r²SCAN+rVV10 gives the reaction O-Fe(iPr-amd)* + H2S → O-Fe(SH)* + HiPr-amd (co-reactant's ligand exchange; following O-H* + Fe(iPr-amd)2 → O-Fe(iPr-amd)* + HiPr-amd; the grafted Fe is bonded to one O and one OH of the surface; iPr-amd = N,N'-diisopropylacetamidinato) on α-cristobalite SiO2(101) with 4.9 single silanols per nm² (1.63 nm² cell) a net Bader charge of the reacting Fe atom at the saddle point of 1.35 e, a net Bader charge of the reacting S atom at the saddle point of -0.22 e and a net Bader charge of the reacting H atom at the saddle point of 0.22 e.